Computed values

When AgTlCs<sub>2</sub>F<sub>6</sub> (Fm-3m) is calculated with r²SCAN, the ΔE<sub>f</sub> is -2.32 eV per atom. When Ra<sub>6</sub>Sb<sub>2</sub>Se<sub>3</sub> (C2/m) is calculated with r²SCAN, the ΔE<sub>f</sub> is -1.66 eV per atom. When Cr<sub>5</sub>K<sub>2</sub>S<sub>8</sub> (R-3m) is calculated with PBE, the ΔE<sub>f</sub> is -0.73 eV per atom. When PbMnO<sub>4</sub>B (Pnma) is calculated with r²SCAN+U, the ΔE<sub>f</sub> is -2.12 eV per atom. When Ti<sub>2</sub>Co<sub>3</sub>Na<sub>4</sub>O<sub>10</sub> (P-1) is calculated with r²SCAN+U, the ΔE<sub>f</sub> is -2.10 eV per atom. Measurements on Fe2Si (phase not stated) find a formation enthalpy of -77.9 kJ/mol, or -0.269 eV/atom. We ran PBE on diiron silicide (P-3m1) and found that its ΔE<sub>f</sub> is -0.38 eV per atom. We ran r²SCAN+U on CrTeO3F3 (R3, rhombohedral) and found that its ΔE<sub>f</sub> is -1.91 eV per atom. We ran PBE on CeAsS (P4/nmm) and found that its ΔE<sub>f</sub> is -1.57 eV per atom. We ran PBE on Ir<sub>2</sub>LuSi (R-3m) and found that its ΔE<sub>f</sub> is -0.95 eV per atom. We ran r²SCAN+rVV10 on Tl<sub>3</sub>CsTe<sub>4</sub> (P4/mcc) (no spin) and found that its ΔE<sub>f</sub> is -0.47 eV per atom. When PaOF<sub>3</sub> (C2) is calculated with r²SCAN+rVV10, the ΔE<sub>f</sub> is -4.02 eV per atom. We ran r²SCAN+U on Rb4Ni3PtF12 (P4/mmm) and found that its ΔE<sub>f</sub> is -2.43 eV per atom.